Computed values

1. c-boron arsenide, H_i, most stable configuration on the diffusion path: HSE06 (remark: not checked against measurements) minimum principal component of the elastic dipole tensor, charge state -1, Fermi level at the valence band maximum (positive for expansion) 3.4 eV, elastic dipole tensor, middle principal component, q = -1, EF at VBM, positive if the defect expands the lattice 3.4 eV, maximum principal elastic dipole, charge -1, EF − E_VBM = 0 (positive for expansion) 10.6 eV
2. 4H-silicon carbide, K_i, most stable configuration on the diffusion path: r2SCAN (remark: depends on the cell's size; not checked against measurements) minimum principal component of the elastic dipole tensor, charge state +1, Fermi level at the valence band maximum (positive for expansion) 17.7 eV, elastic dipole tensor, middle principal component, q = +1, EF at VBM, positive if the defect expands the lattice 17.7 eV, maximum principal elastic dipole, charge +1, EF − E_VBM = 0 (positive for expansion) 50.1 eV
3. Si2N2O (Cmc21), interstitial H next to interstitial H, in its lowest form at each charge: r2SCAN (remark: the pair may not be bound; not checked against measurements) minimum principal component of the elastic dipole tensor, charge state +2, Fermi level at the valence band maximum (positive for expansion) -5.9 eV, elastic dipole tensor, middle principal component, q = +2, EF at VBM, positive if the defect expands the lattice -5.8 eV, maximum principal elastic dipole, charge +2, EF − E_VBM = 0 (positive for expansion) -4.2 eV
4. monoclinic HfO2 (P21/c), P on O's site, in its lowest form at each charge: r2SCAN (remark: not checked against measurements) minimum principal component of the elastic dipole tensor, charge state -1, Fermi level at the valence band maximum (positive for expansion) -2.8 eV, elastic dipole tensor, middle principal component, q = -1, EF at VBM, positive if the defect expands the lattice 11.5 eV, maximum principal elastic dipole, charge -1, EF − E_VBM = 0 (positive for expansion) 25.9 eV
5. α-Al2O3 (R-3c), Ni on Al's site, in its lowest form at each charge: r2SCAN (remark: not checked against measurements) minimum principal component of the elastic dipole tensor, charge state +1, Fermi level at the valence band maximum (positive for expansion) -2.6 eV, elastic dipole tensor, middle principal component, q = +1, EF at VBM, positive if the defect expands the lattice -2.6 eV, maximum principal elastic dipole, charge +1, EF − E_VBM = 0 (positive for expansion) 5.4 eV
6. hexagonal lanthanum oxide (No. 164), H_i, most stable configuration on the diffusion path: r2SCAN (remark: not checked against measurements) minimum principal component of the elastic dipole tensor, charge state -1, Fermi level at the valence band maximum (positive for expansion) 0.0 eV, elastic dipole tensor, middle principal component, q = -1, EF at VBM, positive if the defect expands the lattice 5.4 eV, maximum principal elastic dipole, charge -1, EF − E_VBM = 0 (positive for expansion) 5.4 eV
7. aluminum nitride, Ag_Al, most stable geometry for each charge state: r2SCAN (remark: not checked against measurements) lowest principal value of the force dipole tensor at defect charge q = 0 (positive when it dilates the crystal) 9.2 eV, P2 (q = 0), elastic dipole tensor eigenvalue with P1 ≤ P2 ≤ P3 (positive for expansion) 9.9 eV, highest principal component of the elastic dipole tensor, P_max (charge state 0, positive for expansion of the host) 15.7 eV
8. α-quartz SiO2 (P3221), N on O's site next to interstitial F, in its lowest form at each charge: r2SCAN (remark: the supercell may bias an open shell's anisotropy; not checked against measurements) minimum principal component of the elastic dipole tensor, charge state +1, Fermi level at the valence band maximum (positive for expansion) 0.2 eV, elastic dipole tensor, middle principal component, q = +1, EF at VBM, positive if the defect expands the lattice 2.4 eV, maximum principal elastic dipole, charge +1, EF − E_VBM = 0 (positive for expansion) 3.9 eV